crystal & symmetry & system & theory & remark & result \\
\hline
wurtzite AlN & - & vacancy–Li complex (V_N–Li_Al), charge +2, spin 1/2, about Cs symmetry, nucleus: N with 3 Al at 1.88 to 1.90 Å and 1 Li at 2.20 Å, with the most spin & HSE06 hybrid DFT & - & a_iso(¹⁴N) 19.0 MHz; ¹⁴N dipolar HFCC A_dip (A∥ = A_iso + 2A_dip) 33.3 MHz; e²Qq/h (¹⁴N) 5.38 MHz; η_EFG 0.03; spin density integrated over the atom's Voronoi cell 0.708 electrons; local s-channel spin population (PAW-sphere projection) 0.016 electrons \\
anatase TiO2 & - & Y–N complex (Y_Ti–N_O), charge -1, spin 1/2, about C2v symmetry, nucleus: N with 2 Ti at 1.97 Å and 1 Y at 2.34 Å, part of the defect and with the most spin & PBEsol on HSE06 geometries & this charge is never the stable one & a_iso(¹⁴N) 13.6 MHz; ¹⁴N dipolar HFCC A_dip (A∥ = A_iso + 2A_dip) 32.0 MHz; e²Qq/h (¹⁴N) 5.41 MHz; spin density integrated over the atom's Voronoi cell 0.764 electrons \\
cubic In2O3 & - & N–Mg complex (N_O–Mg_In), charge +1, spin 1/2, on the In site with 6 O at a mean 2.19 Å, about C1 symmetry, nucleus: N with 1 O at 1.37 Å, 2 In at 2.27 to 2.29 Å and 1 Mg at 2.34 Å, part of the defect and with the most spin & r2SCAN on HSE06 geometries & in a test radical the isotropic part was over 25% off the all-electron value & a_iso(¹⁴N) 50.3 MHz; ¹⁴N dipolar HFCC A_dip (A∥ = A_iso + 2A_dip) 35.0 MHz \\
alpha-GaN & - & vacancy–O complex (V_N–O_N), charge +1, spin 1/2, about Cs symmetry, nucleus: N with 4 Ga at 1.93 to 1.97 Å, 3.61 Å from the atom with the most spin, mean of 2 alike & r2SCAN on HSE06 geometries & in a test radical the isotropic part was over 25% off the all-electron value & a_iso(¹⁴N) 13.8 MHz; ¹⁴N dipolar HFCC A_dip (A∥ = A_iso + 2A_dip) 1.14 MHz \\
theta-Al2O3 & C2/m & N on O's site next to Si on Al's site, charge +1, spin 1/2, on the Al site with 4 O at a mean 1.77 Å and the O site with 3 Al at a mean 1.79 Å, about C1 symmetry, nucleus: N with 1 Si at 1.72 Å and 2 Al at 1.86 to 1.97 Å, part of the defect and with the most spin & PBEsol on HSE06 geometries & - & a_iso(¹⁴N) 19.2 MHz; ¹⁴N dipolar HFCC A_dip (A∥ = A_iso + 2A_dip) 35.1 MHz; e²Qq/h (¹⁴N) 4.28 MHz; spin density integrated over the atom's Voronoi cell 0.732 electrons \\
h-BN & P63/mmc & B on N's site next to Be on B's site, at the measured lattice, charge 0, spin 1/2, about Cs symmetry, nucleus: N with 3 B at 1.49 Å and 1 Be at 1.92 Å, 3.6 Å from the atom with the most spin & r2SCAN on HSE06 geometries & in a test radical the isotropic part was over 25% off the all-electron value & a_iso(¹⁴N) 2.82 MHz; ¹⁴N dipolar HFCC A_dip (A∥ = A_iso + 2A_dip) 0.64 MHz \\
hafnon (HfSiO4) & - & P–N complex (P_Si–N_O), charge -1, spin 1/2, about C1 symmetry, nucleus: N with 1 P at 1.56 Å and 2 Hf at 2.10 to 2.20 Å, part of the defect, 4.35 Å from the atom with the most spin & PBEsol on HSE06 geometries & this charge is never the stable one; not a gapped ground state in this method & a_iso(¹⁴N) 0.98 MHz; ¹⁴N dipolar HFCC A_dip (A∥ = A_iso + 2A_dip) 0.06 MHz; e²Qq/h (¹⁴N) 1.41 MHz; spin density integrated over the atom's Voronoi cell 0.002 electrons \\
beta-Si3N4 & - & Ti–B complex (Ti_Si–B_Si), charge 0, spin 1/2, about Cs symmetry, nucleus: N with 1 B at 1.63 Å, 1 Si at 1.78 Å and 1 Ti at 1.96 Å, with the most spin & PBEsol on HSE06 geometries & - & a_iso(¹⁴N) 13.7 MHz; ¹⁴N dipolar HFCC A_dip (A∥ = A_iso + 2A_dip) 23.6 MHz; e²Qq/h (¹⁴N) 2.48 MHz; spin density integrated over the atom's Voronoi cell 0.489 electrons \\